Computed values

| Formula | Space group | Case | Functional | Remark | Result |
|---|---|---|---|---|---|
| orthorhombic Pt2MgCa2 | Immm | r2SCAN structure, axes a < b < c | HSE06 + Boltzmann transport with a constant relaxation time | the same calculation in r2SCAN missed its lab check on Hall coefficients for a constant mean free path; a component's sign depends on the scattering that is assumed | 295 K ordinary Hall coeff. (low field, B along a, − for electrons, + for holes) -0.998 ×10⁻¹⁰ m³/C; weak-field ordinary Hall coefficient at 295 K with the magnetic field along the b axis -1.56 ×10⁻¹⁰ m³/C; weak-field ordinary Hall constant at 295 K for a c-axis field (positive if hole-like) -0.523 ×10⁻¹⁰ m³/C; orientationally averaged weak-field ordinary Hall coefficient at 295 K -1.03 ×10⁻¹⁰ m³/C |
| cubic Rh3HfB | Pm-3m | r2SCAN structure | r2SCAN + Boltzmann transport with a constant relaxation time | this method missed its lab check on Hall coefficients for a constant mean free path; its Fermi surface is small, so slight doping could change this greatly; it has a gap, or nearly one, in some functional, so may be no metal; the mean Hall coefficient's sign depends on the scattering that is assumed | low-field Hall coefficient R_0 at T = 295 K -311 ×10⁻¹⁰ m³/C |
| orthorhombic Pd5La3Si | Imma | r2SCAN structure, axes a < c < b | HSE06 + Boltzmann transport with a constant relaxation time | the same calculation in r2SCAN missed its lab check on Hall coefficients for a constant mean free path | 295 K ordinary Hall coeff. (low field, B along a, − for electrons, + for holes) -12.9 ×10⁻¹⁰ m³/C; weak-field ordinary Hall coefficient at 295 K with the magnetic field along the b axis -9.88 ×10⁻¹⁰ m³/C; weak-field ordinary Hall constant at 295 K for a c-axis field (positive if hole-like) -8.43 ×10⁻¹⁰ m³/C; orientationally averaged weak-field ordinary Hall coefficient at 295 K -10.4 ×10⁻¹⁰ m³/C |
| tetragonal Au2LaSi2 | I4/mmm | r2SCAN structure | LAK + Boltzmann transport with a constant relaxation time | the same calculation in r2SCAN missed its lab check on Hall coefficients for a constant mean free path | 295 K ordinary Hall coeff. (low field, B along a, − for electrons, + for holes) 2.84 ×10⁻¹⁰ m³/C; weak-field ordinary Hall constant at 295 K for a c-axis field (positive if hole-like) 0.405 ×10⁻¹⁰ m³/C; orientationally averaged weak-field ordinary Hall coefficient at 295 K 2.03 ×10⁻¹⁰ m³/C |